First-principles data

RuO$_4$ (space group C2/c, monoclinic), at a pressure of 6 GPa
functional: r2SCAN+D3(BJ)
hole conductivity effective mass (directional harmonic mean): 1.543 m0

WMoSe4, sheet, +2.4% uniaxial strain along a shortest lattice vector, other dimensions held
functional: Stillinger-Weber (force field)
frequency of the lowest Γ-point optical mode (negative values denote imaginary frequencies): 121.8 1/cm

SrRuPt (space group Imma, orthorhombic)
functional: GGA-PBEsol
volume per atom: 18.9 A^3/atom

Au$_3$NbS$_2$Te$_2$ (space group Cmm2, orthorhombic)
functional: PET-OMat-S (machine-learned potential)
remark: doubtful: it relaxed to a cell whose proportions differ from the given one's by over 8%
volume per atom: 26.8 A^3/atom

Cd$_3$B$_2$Sn$_3$C$_2$ (space group P-6m2, hexagonal), +1.6% isotropic strain within the (0001) plane
functional: DFT-LDA
remark: doubtful
electronic density of states near the Fermi level (within about 0.2 eV): 0.238 states/eV per atom

Cu (space group Fm-3m, cubic)
functional: GGA-PBEsol
electronic density of states near the Fermi level (within about 0.2 eV): 0.296 states/eV per atom
average electron speed at the Fermi level: 10.97 10⁵ m/s

Pb2AsI (space group Amm2)
functional: rev-vdW-DF2
longest Pb bond length in the first coordination shell: 3.355 Å

Cd2SeTe (space group P3m1)
functional: PET-MAD-S 1.6 (machine-learned potential)
volume per atom: 32.0 A^3/atom

Pb$_2$HfTiO$_6$ (space group P4/mmm, tetragonal)
functional: GGA-PBEsol
remark: doubtful: it includes the strain energy of another functional's geometry
ΔE$_f$: -2.42 eV atom⁻¹

cubic ZnSe, +2% isotropic strain within the (111) plane
functional: PET-OMat-S (machine-learned potential)
strain-induced change in total energy: 6.838 meV/atom
⟨σ$_∥$⟩ (tension positive): 2.245 GPa

BaSc2TiO6 (space group R32), at 10 GPa
functional: GGA-PBE
a-axis lattice constant: 5.547 Å
c lattice constant: 14.04 Å
calculated density: 4.940 g/cm^3
mean nearest-neighbor separation: 1.970 Å
shortest Ti–neighbor distance in the first coordination shell: 1.834 Å
longest Ti bond length in the first coordination shell: 1.834 Å

Ge4SSe2Te (space group Pm), -0.75% uniaxial strain along [100]
functional: PBE0@PBE
calculated minimum direct band gap: 1.854 eV